Simulation summary

BaCuBiS3 [#11] by hybrid DFT (HSE06) → calculated lowest direct bandgap 1.914 eV
ordered BCl0.5Br2.5 [#6] by PET-OMat-S+D3(BJ) (machine-learned potential) → mean atomic volume 30.6 Å³/atom